Simulation summary

We ran DFT-r2SCAN on MgO (F-43m) and found that its formation energy is -2.8 eV/atom. When MgO (fcc, Fm-3m) is measured, the formation enthalpy is -143.84 kcal/mol (298 K).
We ran DFT-r2SCAN on CaNiGe2O6 (110) (No. 15) and found that its surface energy is 0.9 J/m2.
When Ti2MnIr intermetallic (No. 6) is calculated with DFT-r2SCAN, the site magnetic moment (max.) is 3.37 μ_B, the saturation magnetisation μ_0M_s is 0.44 T and the magnitude of the spin polarization at the Fermi level is 24 %.
When SrLaMnSbO6 (No. 7) is calculated with r²SCAN+U, the formation energy is -2.7 eV/atom.